Computed values

CoPtAl2 (#123) by DFT-PBE => unit-cell parameter a 2.999 angstrom, length of lattice vector c 5.885 angstrom, mass density 9.663 g/cm³, average distance from each atom to its closest neighbor 2.547 angstrom, smallest interatomic separation 2.511 angstrom
CuInPI (R3m) by DFT (LDA) => unit-cell parameter a 4.132 angstrom, length of lattice vector c 20.59 angstrom, mass density 5.502 g/cm³, average distance from each atom to its closest neighbor 2.364 angstrom, smallest interatomic separation 2.186 angstrom
NbWSe4 (Cm) by PBE+D3(BJ) => unit-cell parameter a 12.57 angstrom, unit cell dimension b 3.354 angstrom, length of lattice vector c 5.809 angstrom, mass density 8.132 g/cm³, average distance from each atom to its closest neighbor 2.545 angstrom, conventional unit-cell parameter β 98.86 deg
ScGaN2 (P-4m2), O substituting for N, 6.25% O by DFT-PBEsol => unit-cell parameter a 3.323 angstrom, length of lattice vector c 4.674 angstrom, average distance from the dopant site to its 4 nearest neighbors 2.092 angstrom, change in average atomic volume 0.774 %